At the DFT (LDA) level, TiCu2 (#63) shows a near-Fermi-level density of states (DOS, window half-width ≈ 0.2 eV) of 0.516 states/eV per atom.
At the DFT-PBEsol level, a (001) surface slab of Al (about 10 Å thick, with Ag for the outermost Al) shows a WF of 4.4 eV.
At the PBEsol+D3(BJ) level, Pb replacing Al (site 2 of 3) in GaAl3O6 (#146) (1 in 12) shows a total spin magnetic moment of the cell of 0.952 Bohr magnetons and a largest local magnetic moment (spin contribution) of 0.236 Bohr magnetons.
According to DFT-PBE, Hf replacing Zr in ZrTi2N3 (#12) (1 in 5) has an a of 5.365 Å, a unit cell dimension b of 9.288 Å, a unit-cell edge length c of 3.093 Å, an average nearest-neighbor distance at the 6-coordinate dopant site of 2.199 Å and a per-atom volume change ΔV/V_0 of -0.271 %.
When ZnSe (P63mc) is measured, the band gap is 2.8 eV (wurtzite). At the HSE06@PBE level, wurtzite ZnSe (P63mc) shows a theoretical largest energy gap near the Fermi level of 2.294 eV and a theoretical ε(lowest unoccupied) − ε(highest occupied) of 2.294 eV.
According to DFT-PBE, MnSiO4 (#65) has a largest local magnetic moment (spin contribution) of 2.286 Bohr magnetons.
According to LAK, In4SnGeSi2O14 (#8) (remark: doubtful) has a hole effective mass m_h* harmonically averaged over directions of 2.463 mₑ.
At the LAK level, Rb3Cr2Cl9 (#194) shows a largest local magnetic moment (spin contribution) of 2.915 Bohr magnetons.
At the PBE0@PBE level, the (11-20) surface of K4ZnAs2 (R-3m) (5.7 Å film) shows an E_vac − E_CBM of 1.2 eV.
According to DFT-PBE, a neutral Ta self-interstitial in TaNbC (#156) (27-atom cell) has a near-Fermi-level density of states (DOS, window half-width ≈ 0.4 eV) of 0.386 states/eV per atom.
At the SevenNet-l3i5 (machine-learned potential) level, P replacing S in TaInS2 (#156) (1 in 18) shows a ΔE_sub of 1.1 eV.
At the PBE+D4 level, BiSb3Se2Te2S2 (Cm) shows a cell volume per atom of 28 Å³ per atom.